DFT results

At the DFT (PBEsol) level, La2BrCl5 (Pm, no. 6) (remark: doubtful) shows a hole mass (harmonic mean over directions) of 1.081 m_e. At the DFT (PBE) level, the (11-20) surface of Al3As2Sb (P3m1) (6.2 Å film) shows an ionization energy of 4.96 eV. At the DFT (PBEsol) level, In2GeSiO7 (Cm) shows a calculated band gap of 2.46 eV. According to DFT (PBE), the neutral F interstitial (F_i) in SnGe3 (P63mc, no. 186) (32 atoms/cell) has a largest shift of a host atom of 0.075 Å.